When HfTi2N [Cmmm] is calculated with DFT-r2SCAN, the ρ is 8.08 g cm⁻³, the formation energy ΔE_cp relative to the most competing phases is -28 meV atom⁻¹, the E_coh is 6.26 eV/atom and the electronic density of states at the Fermi level N(E_F) is 0.39 per eV per atom. We ran DFT-r2SCAN on Dy6Ni2Ga [Immm] and found that its ρ is 8.88 g cm⁻³, its formation energy ΔE_cp relative to the most competing phases is 4 meV atom⁻¹ and its electronic density of states at the Fermi level N(E_F) is 0.82 per eV per atom. When YNi2Ge2 [I4/mmm] is calculated with r2SCAN+rVV10, the ρ is 7.42 g cm⁻³, the formation energy ΔE_cp relative to the most competing phases is -42 meV atom⁻¹, the E_coh is 5.19 eV/atom and the electronic density of states at the Fermi level N(E_F) is 0.61 per eV per atom. We ran DFT-r2SCAN on L10 CuAu [P4/mmm] and found that its ρ is 14.89 g cm⁻³, its formation energy ΔE_cp relative to the most competing phases is -7 meV atom⁻¹, its E_coh is 3.71 eV/atom and its electronic density of states at the Fermi level N(E_F) is 0.28 per eV per atom. In experiments on CuAu (tetra-auricupride, P4/mmm), the density is 15.03 g/cm³. We ran DFT-r2SCAN on ScPdAl [P-62m] and found that its ρ is 5.65 g cm⁻³, its formation energy ΔE_cp relative to the most competing phases is 16 meV atom⁻¹, its E_coh is 4.78 eV/atom and its electronic density of states at the Fermi level N(E_F) is 0.69 per eV per atom. When Zr6P2N [C2/m] is calculated with DFT-r2SCAN, the ρ is 6.43 g cm⁻³, the formation energy ΔE_cp relative to the most competing phases is 27 meV atom⁻¹, the E_coh is 6.33 eV/atom and the electronic density of states at the Fermi level N(E_F) is 0.54 per eV per atom. When MgGa2SnN4 [Pc] is calculated with r2SCAN+rVV10, the ρ is 5.63 g cm⁻³, the formation energy ΔE_cp relative to the most competing phases is 14 meV atom⁻¹ and the E_coh is 4.44 eV/atom. We ran DFT-r2SCAN on Ca2GaGeN [P21/m] and found that its ρ is 3.89 g cm⁻³, its formation energy ΔE_cp relative to the most competing phases is -25 meV atom⁻¹ and its E_coh is 3.98 eV/atom. We ran DFT-r2SCAN on Cu2PS4 [I-4] and found that its ρ is 3.67 g cm⁻³, its formation energy ΔE_cp relative to the most competing phases is 16 meV atom⁻¹, its E_coh is 3.59 eV/atom and its electronic density of states at the Fermi level N(E_F) is 0.63 per eV per atom. We ran DFT-r2SCAN on TiTa4W3 [R3m] and found that its ρ is 16.25 g cm⁻³, its formation energy ΔE_cp relative to the most competing phases is 54 meV atom⁻¹, its E_coh is 7.58 eV/atom and its electronic density of states at the Fermi level N(E_F) is 0.99 per eV per atom. When DyCuGe [P63mc] is calculated with DFT-r2SCAN, the ρ is 8.84 g cm⁻³, the formation energy ΔE_cp relative to the most competing phases is -59 meV atom⁻¹ and the electronic density of states at the Fermi level N(E_F) is 0.15 per eV per atom. When stannite-type Cu2HgSnSe4 is calculated with DFT-r2SCAN, the ρ is 6.41 g cm⁻³, the formation energy ΔE_cp relative to the most competing phases is -1 meV atom⁻¹, the E_coh is 3.04 eV/atom and the electronic density of states at the Fermi level N(E_F) is 0.01 per eV per atom. As measured, it has a density of 6.45 g/cm³ (tetragonal, experimental density). We ran DFT-r2SCAN on BaHfN2 [P4/nmm] and found that its ρ is 7.97 g cm⁻³, its formation energy ΔE_cp relative to the most competing phases is -115 meV atom⁻¹ and its E_coh is 6.07 eV/atom. We ran DFT-r2SCAN on PrNiIn4 [Cmcm] and found that its ρ is 8.07 g cm⁻³, its formation energy ΔE_cp relative to the most competing phases is -3 meV atom⁻¹ and its electronic density of states at the Fermi level N(E_F) is 0.37 per eV per atom. We ran DFT-r2SCAN on L12 ScIr3 [Pm-3m] and found that its ρ is 17.16 g cm⁻³, its formation energy ΔE_cp relative to the most competing phases is 6 meV atom⁻¹, its E_coh is 7.01 eV/atom and its electronic density of states at the Fermi level N(E_F) is 1.07 per eV per atom. We ran DFT-r2SCAN on ScInN2 [Pmc21] and found that its ρ is 5.22 g cm⁻³, its formation energy ΔE_cp relative to the most competing phases is 149 meV atom⁻¹ and its E_coh is 4.99 eV/atom.